Calculated properties

## HI* dissociation into H* and I* on Cl-covered Rh(111) (7.0 Cl atoms nm⁻²), surface cell area 1.01 nm²
harmonic transition-state theory on optB88-vdW//rev-vdW-DF2 results
remark: the same calculation in rev-vdW-DF2 missed its lab check on clean surfaces' barriers; any barrier to entering the layer is left out
base-10 logarithm of the reaction probability per incident gas molecule at 300 °C, if not blocked by the layer: -0.5